[r2SCAN+rVV10] bare CoSi2(111), ending in a Si-Co-Si trilayer, surface Co atom (bonded to 7 Si, and to C of the adsorbate; 0.3 Å below the adsorbate-free surface's top heavy atom) beside reacted Co(CO)3(NO) (split into C2CoNO3 (on Co and Si) and CO (on Co)), coverage 0.91 per nm² (remark: other products may be lower): minimum bond distance r_min(Co–Si) = 2.31 Å, largest bonded Co–Si distance = 2.57 Å, Co–C bond length to the adsorbate = 1.73 Å